Computed values

HSE06 run on silicon telluride (#162) (remark: doubtful: it includes the strain energy of another functional's geometry) finished: formation enthalpy = 0.00 eV atom⁻¹ [measured: Si2Te3 (P-31c): formation enthalpy -18.6 kcal/mol (298 K)]
r2SCAN run on Tl2Cu6SeS3 (Cm) finished: formation enthalpy = -0.28 eV atom⁻¹
PBEsol run on In2TeS (R3m) finished: formation enthalpy = -0.34 eV atom⁻¹
PBEsol run on CaRhAlSi2 (#119) finished: formation enthalpy = -0.72 eV atom⁻¹
HSE06 run on K4AgCl5 (#166) finished: formation enthalpy = -1.77 eV atom⁻¹
WC run on Ni2GaAl (Fm-3m) finished: formation enthalpy = -0.54 eV atom⁻¹
PBEsol run on ordered Mg0.5Zn0.5Hf0.25Zr1.75 (#107) finished: formation enthalpy = -0.08 eV atom⁻¹
SG4 run on ZnCd3Hg2Se4Te2 (#8) (remark: doubtful: it includes the strain energy of another functional's geometry) finished: formation enthalpy = -0.35 eV atom⁻¹
r2SCAN+rVV10 run on TiMnRhSn (F-43m) finished: formation enthalpy = -0.46 eV atom⁻¹
rev-vdW-DF2 run on NbSe2IBr (#2) finished: formation enthalpy = -0.84 eV atom⁻¹
r2SCAN run on NbInSn (#63) finished: formation enthalpy = -0.02 eV atom⁻¹
BEEF-vdW run on MgZr3Ir2NiAl2 (#38) finished: formation enthalpy = -0.71 eV atom⁻¹
PBEsol run on Rb2InBiBr5Cl (#1) finished: formation enthalpy = -1.30 eV atom⁻¹
SevenNet-0 (machine-learned potential) run on ZnIn2Te2Se2 (#5) finished: formation enthalpy = -0.51 eV atom⁻¹
PET-MAD-S 1.6+D3(BJ) (machine-learned potential) run on Na2MgBrClI2 (#71) finished: formation enthalpy = -1.74 eV atom⁻¹
MACE-MPA-0 (machine-learned potential) run on In2Al5Sb7 (#160) finished: formation enthalpy = -0.14 eV atom⁻¹
r2SCAN+D3(BJ) run on K2CdGeO4 (#82) finished: formation enthalpy = -1.80 eV atom⁻¹
HSE06 run on Zr2AgAl2 (P4/mbm) (remark: doubtful: it includes the strain energy of another functional's geometry) finished: formation enthalpy = -0.42 eV atom⁻¹
MACE-MPA-0 (machine-learned potential) run on MgInZr8Cu2 (#139) finished: formation enthalpy = -0.15 eV atom⁻¹
HSE06 run on PbB2GeO6 (#148) finished: formation enthalpy = -2.00 eV atom⁻¹
r2SCAN run on SrPbSe2 (#123) finished: formation enthalpy = -1.54 eV atom⁻¹
SevenNet-0 (machine-learned potential) run on K2HfCl2I4 (#12) finished: formation enthalpy = -1.58 eV atom⁻¹
LDA run on ordered CdBeSe0.5Te1.5 (#156) (remark: doubtful: it includes the strain energy of another functional's geometry) finished: formation enthalpy = -0.28 eV atom⁻¹
PBEsol run on PdNi2AgCu2 (#65) finished: formation enthalpy = 0.38 eV atom⁻¹